First-principles data

| compound | symmetry | case | theory | remark | result |
|---|---|---|---|---|---|
| niobium nickel silicide (NbNiSi) | P4/nmm, tetragonal | (100) surface, 7.1 Å thick layer | DFT (r2SCAN) | - | average nearest-neighbor distance ⟨dNN⟩ 2.389 angstrom; distance between the top and bottom atomic planes of the slab 5.617 angstrom; minimum interatomic distance 2.269 angstrom |
| A15 Nb3Al | - | point defect Bi_Nb, substitution level 1/24 | hybrid DFT (HSE06) | - | density of electronic states g(E) within roughly 0.4 eV on either side of the Fermi level 0.732 states/eV per atom |
| hafnium rhodium germanide (HfRh3Ge2) | P63/mmc, hexagonal | point defect Nb_Hf, substitution level 1/6 | HISS | - | density of electronic states g(E) within roughly 0.4 eV on either side of the Fermi level 0.195 states/eV per atom |
| Au2In intermetallic | - | (101)-oriented slab, slab thickness of about 9 Å | DFT (PBEsol) | doubtful | density of electronic states g(E) within roughly 0.2 eV on either side of the Fermi level 0.372 states/eV per atom |
| SrCuFeCoF8 | Cmm2, orthorhombic | - | DFT (r2SCAN) | doubtful: it includes the strain energy of another functional's geometry | mixing energy relative to SrCuCo2F8 and SrCuFe2F8 in the Cmmm structure -1.593 meV/atom |
| tin arsenide (SnAs) | P63/mmc, hexagonal | - | DFT (PBEsol) | - | density of electronic states g(E) within roughly 0.2 eV on either side of the Fermi level 0.266 states/eV per atom; Fermi-surface average of vF 10.00 10⁵ m/s |
| In7P3As4 | R3 | Te substituting for As (site 2 of 2), 1 in 8 | DFT (LDA) | doubtful: it includes the strain energy of another functional's geometry | substitution energy 0.28 eV |
| radium telluride (RaTe) | Fm-3m, cubic | - | DFT (PBEsol) | - | calculated lowest direct bandgap 1.913 eV |
| NiAg2Al5 intermetallic | R3m, rhombohedral | point defect Zn_Ag (next to 6 Ag and 6 Al), substitution level 1/8 | PET-MAD-S 1.6 (machine-learned potential) | - | substitution energy 0.02 eV |
| rubidium sodium gold oxide (RbNa2AuO2) | Pnnm, orthorhombic | point defect Pb_Na, substitution level 1/16 | DFT (PBEsol) | - | net spin magnetization integrated over the cell 1 μB; largest local magnetic moment (spin contribution) 0.104 μB |
| La5As4Bi | I4/mmm, tetragonal | (110) surface, 6.2 Å thick layer | hybrid DFT (HSE06) | - | calculated lowest direct bandgap 0.316 eV |
| PbSnSSe | R3m | (11-20) surface, 6.3 Å film | hybrid DFT (HSE06) | doubtful: the cells may differ in a second way, such as a distortion that only some of them made, so their differences needn't come from the stated change | γ_surf 0.36 J m-2 |
| Y2Co5Ni5 intermetallic | Pmmm, orthorhombic | - | DFT (r2SCAN) | - | density of electronic states g(E) within roughly 0.4 eV on either side of the Fermi level 0.845 states/eV per atom; spin polarization near EF -62.97 %; largest local magnetic moment (spin contribution) 1.891 μB |
| TiPdAu2 intermetallic | Pmmn, orthorhombic | - | DFT (PBEsol) | - | density of electronic states g(E) within roughly 0.2 eV on either side of the Fermi level 0.625 states/eV per atom |
| iridium germanide (Ir5Ge7) | I4mm, tetragonal | neutral point defect V_Ge (5-fold site), calculated in a cell of 36 atoms | hybrid DFT (HSE06) | - | density of electronic states g(E) within roughly 0.4 eV on either side of the Fermi level 0.261 states/eV per atom |
| KNaEuNbO5 | P4/nmm, tetragonal | point defect W_Nb, substitution level 1/4 | DFT (PBEsol) | - | net spin magnetization integrated over the cell 25 μB; largest local magnetic moment (spin contribution) 6.218 μB |